First-principles data

Compound & Symmetry & Method & Result \\
\hline
LaCu$_{2}$Sb$_{2}$O$_{4}$S$_{2}$ & I4/mmm, no. 139 & r²SCAN+rVV10 & absolute value of eQV_zz/h at the sulfur nucleus 7.08 MHz; highest-frequency S NQR line 3.54 MHz \\
CsRbTlBi & Imm2, no. 44 & r²SCAN+rVV10 & absolute value of eQV_zz/h at the bismuth nucleus 60.9 MHz; highest-frequency Bi NQR line 10.1 MHz \\
Rb$_{2}$Hg$_{2}$Bi & Immm, no. 71 & r²SCAN+rVV10 & absolute value of eQV_zz/h at the bismuth nucleus 510 MHz; highest-frequency Bi NQR line 83.4 MHz \\
RbCa2Nb3O10 & P4/mmm & r2SCAN & absolute value of eQV_zz/h at the calcium nucleus 0.996 MHz; highest-frequency Ca NQR line 0.213 MHz \\
Ag$_{2}$(NO$_{3}$)Br & Pnma, no. 62 & r2SCAN & absolute value of eQV_zz/h at the bromine nucleus 32.5 MHz; highest-frequency Br NQR line 18.1 MHz \\
MgCoSi$_{2}$O$_{6}$ & C2/c, no. 15 & r²SCAN+U & absolute value of eQV_zz/h at the cobalt nucleus 111 MHz; highest-frequency Co NQR line 23.8 MHz; principal EFG component V$_{zz}$ at the Si site -4.09 ×10²¹ V/m²; η of the EFG at Si 0.37 \\
Ti6PdIn & Pm-3 & r2SCAN & absolute value of eQV_zz/h at the palladium nucleus 3.72 MHz; highest-frequency Pd NQR line 1.12 MHz; principal EFG component V$_{zz}$ at the In site 0.86 ×10²¹ V/m²; η of the EFG at In 0.00; absolute value of eQV_zz/h at the indium nucleus 16.1 MHz; highest-frequency In NQR line 2.69 MHz \\
LaZnGaAl2 & I-4m2 & r2SCAN & absolute value of eQV_zz/h at the zinc nucleus 14.8 MHz; highest-frequency Zn NQR line 4.45 MHz; principal EFG component V$_{zz}$ at the Ga site -5.93 ×10²¹ V/m²; η of the EFG at Ga 0.00; absolute value of eQV_zz/h at the gallium nucleus 24.5 MHz; highest-frequency Ga NQR line 12.3 MHz \\
Pt$_{3}$Ga$_{2}$Sb & Cmcm, no. 63 & r2SCAN & absolute value of eQV_zz/h at the antimony nucleus 46.2 MHz; highest-frequency Sb NQR line 12.5 MHz \\
Cs$_{3}$RbTh$_{2}$Te$_{6}$ & C2/m, no. 12 & r²SCAN+rVV10 & absolute value of eQV_zz/h at the thorium nucleus 915 MHz; highest-frequency Th NQR line 250 MHz \\
NaTl2GaBr4 & P2/m & r²SCAN+rVV10 & absolute value of eQV_zz/h at the gallium nucleus 1.75 MHz; highest-frequency Ga NQR line 0.947 MHz \\
Sr$_{3}$In$_{2}$Ga$_{2}$ & C2/m, no. 12 & r2SCAN & absolute value of eQV_zz/h at the gallium nucleus 17.8 MHz; highest-frequency Ga NQR line 9.24 MHz \\
BaAg2GeTeS3 & P1 & r²SCAN+rVV10 & absolute value of eQV_zz/h at the germanium nucleus 9.68 MHz; highest-frequency Ge NQR line 1.50 MHz; principal EFG component V$_{zz}$ at the Te site 42.2 ×10²¹ V/m²; η of the EFG at Te 0.75 \\
Na$_{2}$PaSb$_{2}$Se$_{6}$ & C2/m, no. 12 & r²SCAN+rVV10 & absolute value of eQV_zz/h at the antimony nucleus 47.7 MHz; highest-frequency Sb NQR line 13.3 MHz \\
Ru$_{2}$TaIn & P4/mmm, no. 123 & r2SCAN & absolute value of eQV_zz/h at the tantalum nucleus 691 MHz; highest-frequency Ta NQR line 148 MHz; principal EFG component V$_{zz}$ at the In site 4.39 ×10²¹ V/m²; η of the EFG at In 0.00; absolute value of eQV_zz/h at the indium nucleus 82.0 MHz; highest-frequency In NQR line 13.7 MHz \\
KNa$_{2}$SbF$_{6}$ & R3, no. 146 & r2SCAN & absolute value of eQV_zz/h at the antimony nucleus 308 MHz; highest-frequency Sb NQR line 92.3 MHz \\
ZrIrZn & Cmcm, no. 63 & r2SCAN & absolute value of eQV_zz/h at the zinc nucleus 28.5 MHz; highest-frequency Zn NQR line 8.44 MHz \\
K3ScSb2 & Ibam & r²SCAN+rVV10 & absolute value of eQV_zz/h at the antimony nucleus 78.6 MHz; highest-frequency Sb NQR line 23.3 MHz \\
Ti$_{4}$TaC$_{4}$ & I4/m, no. 87 & r2SCAN & absolute value of eQV_zz/h at the tantalum nucleus 4860 MHz; highest-frequency Ta NQR line 1041 MHz; principal EFG component V$_{zz}$ at the C site -0.56 ×10²¹ V/m²; η of the EFG at C 0.13 \\
Hf$_{6}$RuSb$_{2}$ & P$\bar{6}$2m, no. 189 & r2SCAN & absolute value of eQV_zz/h at the antimony nucleus 35.6 MHz; highest-frequency Sb NQR line 10.7 MHz \\
CaNi$_{2}$O$_{4}$ & I4$_{1}$/amd, no. 141 & r²SCAN+U & absolute value of eQV_zz/h at the nickel nucleus 5.36 MHz; highest-frequency Ni NQR line 3.03 MHz; principal EFG component V$_{zz}$ at the O site -9.06 ×10²¹ V/m²; η of the EFG at O 0.13; absolute value of eQV_zz/h at the oxygen nucleus 5.61 MHz; highest-frequency O NQR line 1.68 MHz \\
BaLaPd$_{2}$Zn$_{2}$ & P$\bar{3}$m1, no. 164 & r2SCAN & absolute value of eQV_zz/h at the lanthanum nucleus 15.5 MHz; highest-frequency La NQR line 3.32 MHz; principal EFG component V$_{zz}$ at the Pd site 5.98 ×10²¹ V/m²; η of the EFG at Pd 0.00; absolute value of eQV_zz/h at the palladium nucleus 95.4 MHz; highest-frequency Pd NQR line 28.6 MHz \\
C20H13ClN2O3S & P-1 & r²SCAN+rVV10 & absolute value of eQV_zz/h at the chlorine nucleus 70.7 MHz; highest-frequency Cl NQR line 35.5 MHz \\
LaAuZn$_{2}$In & I$\bar{4}$m2, no. 119 & r2SCAN & absolute value of eQV_zz/h at the zinc nucleus 1.98 MHz; highest-frequency Zn NQR line 0.576 MHz; principal EFG component V$_{zz}$ at the In site -10.3 ×10²¹ V/m²; η of the EFG at In 0.00; absolute value of eQV_zz/h at the indium nucleus 193 MHz; highest-frequency In NQR line 32.2 MHz \\
La$_{2}$Ir$_{4}$InGa$_{3}$ & P$\bar{4}$m2, no. 115 & r2SCAN & absolute value of eQV_zz/h at the indium nucleus 59.9 MHz; highest-frequency In NQR line 9.99 MHz \\
RaPtTeO6 & P312 & r2SCAN & absolute value of eQV_zz/h at the oxygen nucleus 7.90 MHz; highest-frequency O NQR line 2.19 MHz \\
HfTi2Mn9 & C2/m & r2SCAN & absolute value of eQV_zz/h at the titanium nucleus 6.94 MHz; highest-frequency Ti NQR line 1.46 MHz \\
Cu$_{6}$GeMoS$_{8}$ & P6$_{3}$mc, no. 186 & r2SCAN & absolute value of eQV_zz/h at the molybdenum nucleus 0.469 MHz; highest-frequency Mo NQR line 0.141 MHz \\
Au$_{4}$Zn$_{2}$AlSn & R$\bar{3}$m, no. 166 & r2SCAN & absolute value of eQV_zz/h at the aluminum nucleus 3.93 MHz; highest-frequency Al NQR line 1.18 MHz; principal EFG component V$_{zz}$ at the Sn site 12.1 ×10²¹ V/m²; η of the EFG at Sn 0.00 \\
Pt$_{2}$PdIn & P2$_{1}$/m, no. 11 & r2SCAN & absolute value of eQV_zz/h at the indium nucleus 107 MHz; highest-frequency In NQR line 17.7 MHz \\
Mg$_{6}$InSn$_{12}$ & R$\bar{3}$, no. 148 & r2SCAN & absolute value of eQV_zz/h at the indium nucleus 115 MHz; highest-frequency In NQR line 19.2 MHz \\
BaBiBS$_{4}$ & P2$_{1}$/m, no. 11 & r2SCAN & absolute value of eQV_zz/h at the bismuth nucleus 257 MHz; highest-frequency Bi NQR line 42.5 MHz; principal EFG component V$_{zz}$ at the B site 0.29 ×10²¹ V/m²; η of the EFG at B 0.82; absolute value of eQV_zz/h at the boron nucleus 0.280 MHz; highest-frequency B NQR line 0.155 MHz \\